At the DFT-LDA level, the (11-20) face of Au2AgZn (R-3m, #166) (7.2 Å film) shows a work function of 4.5 eV.
According to DFT-LDA, Br substituting for Se (site 2 of 6) in BiAs3Se6 (P21/m) (1 in 24) (remark: doubtful: it includes the strain energy of another functional's geometry) has a substitution energy E_sub of -0.5 eV.
According to TM, Ta4Rh5In (P4/mmm, #123) (remark: doubtful: it includes the strain energy of another functional's geometry) has a heat of formation of -0.5 eV per atom.
At the DFT (PBEsol) level, the (1 0 0) face of MgZn2S3 (I-4m2, #119) (3.8 Å film) shows a surface energy γ of 0.5 J m-2.